formula; symmetry; theory; formation energy from the elements [eV atom⁻¹]
Mg8S3Se4Te; P4/mmm, no. 123; DFT-LDA; -1.4